DFT results

Calculations on Na3YF6 [Pna21] with a switching path (energies and Berry phases in r²SCAN) yield an ideal switching field of 22.7 MV/cm.

Calculations on KCuTiS3 [Pnma] with an independent-particle absorption spectrum (r²SCAN, shifted to HSE06's gap) (remark: by direct transitions alone, 0.16 eV above the indirect gap) yield a photon energy at which absorption reaches 1 per μm of 1.14 eV.